Calculated properties

crystal	symmetry	case	theory	remark	result
4H-silicon carbide	-	(C_i + O_i) complex, net spin 1 μB at charge -1 and 0 μB at charge -2	HISS	-	mass-weighted displacement ΔQ between the charge states (-1/-2) 2.94 amu^½ Å; largest displacement of an atom between the charge states (-1/-2) 0.45 Å
gaseous LaCl2(OEt)	-	name: dichloro(ethoxo)lanthanum	ωB97M-V//ωB97X-D3(BJ)	-	change in the cation's energy on relaxing from the neutral's geometry -0.81 eV; change in the anion's energy on relaxing from the neutral's geometry -0.08 eV
bare NiAl(110)	-	surface Al atom (bonded to 6 Ni and 4 Al, and to Cl and W of the adsorbate; 0.1 Å above the adsorbate-free surface's top heavy atom) beside intact adsorbed WCl6, coverage 1.08 per nm²	r²SCAN on r²SCAN+rVV10 geometries	partly dissociated, with a bond stretched by over 18%; may be in another magnetic state; at best metastable, as a reacted form is lower	Bader charge of Al (ground state) 1.79 e; Bader charge of Al (with the core hole, counting its charge) 0.31 e
antipolar orthorhombic (Pbca) Hf0.5Zr0.5O2 doped with 6.25 cat.% Ag, charge-compensated by oxygen vacancies on 4.69% of the O sites	-	stress-free, one quasi-random Hf15Zr15Ag2O61 cell	r²SCAN+rVV10	not checked against measurements	shortest edge of the pseudocubic cell 4.999 Å; middle edge of the pseudocubic cell 5.112 Å; longest edge of the pseudocubic cell 5.239 Å
cubic scandia	-	Ag_Sc defect, on the 8a site with 6 O neighbours at a mean 2.12 Å	DD-RSH-CAM	-	emission width at 300 K (electron capture at charge -1) 0.76 eV
iron	Im-3m, #229	in shear on (123) along [11-1], other stresses relaxed	DFT (PBEsol)	functionals differ widely for this metal	true shear stress (at 1.4% shear strain) 1.28 GPa; true shear stress (at 3.5% shear strain) 3.24 GPa; true shear stress (at 7% shear strain) 6.36 GPa; true shear stress (at 10.5% shear strain) 9.03 GPa; true shear stress (at 14% shear strain) 10.5 GPa; true shear stress (at 17.5% shear strain) 11.5 GPa
A-type lanthana	-	(F_O + Si_La) complex, charge +1, spin 1/2, on the O site with 6 La at a mean 2.73 Å, about C1 symmetry, nucleus: La with 7 O at 2.40 to 2.86 Å, 3.8 Å from the atom with the most spin	DD-PBE0 on HSE06 geometries	this charge is never the stable one; the cell is far too small for this state	net spin on the atom (in its Voronoi cell) 0.125 electrons
bare W(110)	-	ordered monolayer of the thiol C11H25NS (R-SH → RS* + ½ H2, R = 11-aminoundecyl)	BEEF-vdW on rev-vdW-DF2 geometries	this kind of calculation missed its lab check	packing density with the lowest energy per molecule (out of 3.54, 4.04 and 4.72) 3.54 molecules/nm²
bare AlN(10-10)	-	reaction Si2Cl6 → SiCl3* + SiCl3* (dissociative adsorption; SiCl3 = trichlorosilyl), 0.93 nm² cell	rev-vdW-DF2//r²SCAN+rVV10	not checked against measurements	reaction energy (from the separated reactants to the product) -3.05 eV
alpha-cristobalite SiO2 (101) surface carrying 4.9 × 10¹⁴ single silanols/cm²	-	band of the Si-O stretch of OH bonded to Si (mixed with the motion of the slab's own bonds; one mode per cell) at the reacting site before the step O-HfBr3* + H2S → O-HfBr2(SH)* + HBr (earlier: HfBr4 binds at O-H and loses Br as HBr), 1.6 nm² cell	DFT (PBEsol)	not checked against measurements	infrared intensity (per cell, field normal to the surface) 6.8 km/mol
the reaction CH3OH* → CH3* + OH* on Mo(110) precovered with 3.6 PF3 per nm²	-	1.12 nm² cell	r²SCAN+rVV10//rev-vdW-DF2	the same calculation in rev-vdW-DF2 missed its lab check on clean surfaces' barriers; any barrier to entering the layer is left out	energy of the transition state relative to the gas-phase reactant -0.16 eV
iridium oxide	P42/mnm, #136	B_i defect, under 1 bar each of B2H6 and H2, if no compound forms	DFT (r2SCAN)	not checked against measurements; beyond the dilute limit, so only a formal value	log10 of the solubility in B atoms per host atom (100 °C) 13.1; log10 of the solubility in B atoms per host atom (400 °C) 9.4; log10 of the solubility in B atoms per host atom (800 °C) 7.7
amorphous In-Ga-Zn oxide (In:Ga:Zn = 5:1:6)	-	Zn atom (neighbours O at 1.94, 1.98 and 2.01 Å; H at 1.71 Å; nearest metal Zn at 3.01 Å; 1.71 Å from the defect) at an O vacancy holding two H (charge +2; as one H on metal and a hydroxyl; the missing O was bonded to 4 Zn; nearest metals Zn at 1.9 Å, Zn at 1.9 Å, Zn at 2.0 Å, Zn at 2.0 Å and Ga at 3.6 Å)	LAK ΔSCF on r²SCAN geometries	not checked against measurements; a learned potential made the glass; without the cell's charged background, about 0.2 eV higher per unit of positive charge	core-level Zn 2p binding-energy shift (relative to its element's mean in the defect-free film) 0.38 eV
bismuth at the coincidence-lattice interface between Cu(111) and the Al-terminated (0001) face of wurtzite-structure AlN	-	one solute atom per 0.72 nm², matched at 13:9 surface cells, rotated by 13.9°, AlN strained by -2.2% and -2.2%	RPBE	not checked against measurements; an idealized interface, with no sites tried inside the AlN	segregation energy from a substitutional site in bulk Cu (negative if bound) (most stable site) -0.77 eV
HfO2/SiO2/Si0.75Ge0.25(001) (channel strained to Si)	-	added F atom (bonded to 1 Si at 1.63 Å; 0.4 Å into the Si0.75Ge0.25 from the Si0.75Ge0.25/SiO2 interface at the channel's upper face) at an O vacancy with added 2 F (charge 0; 0.2 Å into the Si0.75Ge0.25 from the Si0.75Ge0.25/SiO2 interface at the channel's upper face) in a stack	HSE06 ΔSCF	atoms' shifts narrowly missed their lab check; one small model of the interface; the alloy is an ordered stand-in	core-level F 1s binding energy (from the valence band maximum of Si0.75Ge0.25, calibrated to one measured line) 685.36 eV
GaN (P63mc) with P on 2.78% of the N sites (1.2×10²¹ cm⁻³)	-	periodic array of neutral dopants, at the undoped r2SCAN lattice, no spin-orbit coupling	LAK on r²SCAN geometries	not checked against measurements	band velocity relative to the undoped band's (corrected for the array's band folding, conduction band, at the level that one electron per dopant would reach) 0.99; spectral weight kept by the unfolded band (conduction band, at the level that one electron per dopant would reach) 95 %; share of the band on P (conduction band, at the level that one electron per dopant would reach) 0.8 %; share of the band on the replaced atom before doping (conduction band, at the level that one electron per dopant would reach) 1.7 %
AbA-BcB-AbA-BcB-CaC-BcB-stacked 6L MoS2	-	sites lettered from the bottom, anions in capitals	HSE06 on r²SCAN+rVV10 geometries	not checked against measurements	mean electrostatic potential at layer 2's atoms minus layer 1's (from the bottom) -42.2 mV; mean electrostatic potential at layer 3's atoms minus layer 2's (from the bottom) 50.0 mV; mean electrostatic potential at layer 4's atoms minus layer 3's (from the bottom) -51.0 mV; mean electrostatic potential at layer 5's atoms minus layer 4's (from the bottom) -50.7 mV; mean electrostatic potential at layer 6's atoms minus layer 5's (from the bottom) 42.1 mV
gaseous NbF4(NCMe)	-	name: (acetonitrile)tetrafluoroniobium	ωB97M-V//ωB97X-D3(BJ)	not checked against measurements	adiabatic electron affinity (the anion is rearranged) 2.12 eV
F atom adsorbed on the mixed Al/Ir-terminated IrAl(110) surface with 11.7 F/nm² preadsorbed	-	1.02 nm² cell	r²SCAN+rVV10//rev-vdW-DF2	the same calculation in rev-vdW-DF2 missed its lab check on clean surfaces; the surface itself rearranges; the layer rearranges into a lower form than its reference; an adsorbed state may be short-lived; the layer has a lower arrangement that the search missed; may include a further rebuilding of the surface	adsorption energy (negative if bound) -4.56 eV; change in adsorption energy from the clean surface (positive if weaker) -0.28 eV
zirconium carbide	Fm-3m, #225	Y solute, rich limits set by the pure elements or spontaneous vacancies, ignoring other compounds	optB86b-vdW on r²SCAN geometries	the same calculation in r2SCAN missed its lab check; this route is in doubt	equilibrium activation energy of diffusion by Zr vacancies, from its most stable site (Zr-rich) 11.85 eV; equilibrium activation energy of diffusion by Zr vacancies, from its most stable site (C-rich) 10.67 eV
free-standing (011) slab of polar orthorhombic (Pca21) ZrO2 with 8 cation layers	-	polar axis c, with 1 × (O replaced by N on the positive face and O replaced by F on the negative face) per 38 Å² cell	r²SCAN+rVV10	not checked against measurements	surface stress along the cell's 5.27 Å edge (positive if tensile) -0.32 N/m; surface stress perpendicular to the cell's 5.27 Å edge (positive if tensile) 4.00 N/m; magnitude of the shear surface stress along the cell's 5.27 Å edge 0.17 N/m
amorphous InGaZnO_x (In/Ga/Zn molar ratio 4/1/1)	-	In atom (bonded to 6 O; 3.07 Å from the defect) at interstitial H (charge -1; as H on metal; nearest metals Ga at 1.6 Å, In at 2.0 Å, In at 3.1 Å, In at 3.3 Å and In at 3.4 Å)	HSE06 on r²SCAN geometries	such values missed their lab check, which had only other elements; a learned potential made the glass; usually not the lowest form at this charge; includes a lasting rearrangement of the glass	quadrupole coupling C_Q of ¹¹⁵In 168 MHz
clean Cu(111)	-	surface Cu atom (bonded to 9 Cu, and to N of the adsorbate; 0.2 Å above the adsorbate-free surface's top heavy atom) beside intact adsorbed tBuNH2, coverage 1.14 per nm²	r²SCAN ΔSCF on r²SCAN+rVV10 geometries	its lab check passed, but had no case like this	core-level Cu 2p3/2 binding energy (from the Fermi level, calibrated to one measured line) 932.51 eV; core-level Cu 2p3/2 binding-energy shift (relative to the substrate's own line) -0.30 eV; initial-state part of the Cu 2p3/2 shift (relative to the substrate's own line) -0.22 eV; final-state (screening) part of the Cu 2p3/2 shift (relative to the substrate's own line) -0.08 eV
β-silicon nitride	-	(Mg_Si + H_i) complex, in its lowest form at each charge	hybrid DFT (HSE06)	the supercell may bias an open shell's anisotropy; not checked against measurements	slope of the formation energy with tensile biaxial strain in the (001) plane (charge 0) -301 meV/%; slope of the formation energy with tensile strain under uniaxial stress along [100] (charge 0, minimum over orientations) -159 meV/%; slope of the formation energy with tensile strain under uniaxial stress along [100] (charge 0, maximum over orientations) -40 meV/%
amorphous In-Ga-Zn oxide (In:Ga:Zn = 2:3:1)	-	Ga atom (bonded to 4 O; 2.32 Å from the defect) at interstitial H (charge -1; as a hydroxyl; nearest metals Ga at 2.3 Å, Ga at 2.4 Å, In at 2.7 Å, In at 2.8 Å and In at 3.0 Å)	DFT (r2SCAN)	such values missed their lab check; a learned potential made the glass; metals trap two of the electrons, and in HSE06 such forms are almost never as stable as charge +1; includes a lasting rearrangement of the glass	quadrupole coupling C_Q of ⁷¹Ga 7.7 MHz; field-gradient asymmetry η 0.12
monoclinic HfO2(001) on amorphous SiO2	-	Hf atom (bonded to 6 O at 2.05 to 2.30 Å; 2.1 Å from the defect's centre; 4.1 Å into the monoclinic HfO2 from the interface) at an O vacancy (charge 0; 5.9 Å into the monoclinic HfO2 from the interface) in a stack	hybrid DFT (HSE06)	one small model of the interface	intrinsic-atomic-orbital (IAO) charge of Hf (ground state) 1.30 e
amorphous InGaZnO_x (In/Ga/Zn molar ratio 1/1/4)	-	Zn atom (with a share of the trapped electrons; neighbours O at 1.98, 2.04 and 2.13 Å; nearest metal Ga at 2.56 Å; 1.64 Å from the defect) at an O vacancy with one H 2.1 Å away (charge -1; as H on metal; the missing O was bonded to 1 Ga and 2 Zn; the metals nearest to the vacant site are Ga at 1.5 Å, Zn at 1.6 Å, Zn at 1.9 Å, Ga at 3.3 Å and Zn at 3.4 Å)	HSE06 ΔSCF on r²SCAN geometries	not checked against measurements; a learned potential made the glass; it may ionize in a larger cell; metals trap two of the electrons, and in HSE06 such forms are almost never as stable as charge +1; without the cell's charged background, about 0.2 eV higher per unit of positive charge	core-level Zn 2p binding-energy shift (relative to its element's mean in the defect-free film) 0.13 eV
In2O3 (Ia-3) with Br on 4.17% of the O sites (1.9×10²¹ cm⁻³)	-	periodic array of neutral dopants, at the undoped r2SCAN lattice, no spin-orbit coupling	LAK on r²SCAN geometries	the same calculation in HSE06 missed its lab check	Fermi level above the valence band edge 3.617 eV; rise of the absorption edge 1.728 eV; optical effective mass of the electrons 0.467 m_e; unscreened plasma energy 2.37 eV
hydroxylated wurtzite ZnO(0001), with 5.6 bridging OH per nm²	-	ordered monolayer of the aminosilane C8H21NSi (O-H* + R-SiMe2(NMe2) → O-SiMe2R* + HNMe2, R = butyl), 2.77 molecules per nm², 1 per cell	rev-vdW-DF2	this kind of calculation missed its lab check; the polar slab has an unscreened field; such tilts were far too large	tilt of the tails from the surface normal 29 degrees
zincblende Si0.5Ge0.5	-	(Vac_Ge + H_i) complex, an ordered alloy, net spin 0 μB at charge -1 and 1 μB at charge -2	DFT (r2SCAN)	the same atoms are lower as another defect; the spin is unsure	mass-weighted displacement ΔQ between the charge states (-1/-2) 2.94 amu^½ Å; largest displacement of an atom between the charge states (-1/-2) 0.28 Å
antipolar orthorhombic (Pbca) Hf0.5Zr0.5O2 with Sc on 3.12% of the cation sites and F on 1.56% of the anion sites	-	stress-free, one quasi-random Zr16Hf15ScO63F cell	r²SCAN+rVV10	-	effective coordination number of Sc 7.0; mean bond length of Sc 2.150 Å; effective coordination number of Hf 6.9; mean bond length of Hf 2.134 Å; effective coordination number of Zr 6.8; mean bond length of Zr 2.148 Å
O vacancy near the interface of amorphous Al2O3 on the (001) surface of bixbyite In2O3	-	4.1 Å into the amorphous Al2O3 from interface 2, at a site bonded to 3 Al, Fermi level at the VBM of bixbyite In2O3, against O2 molecules	DFT (r2SCAN)	one site in one model; not checked against measurements	formation energy (charge 0) 6.78 eV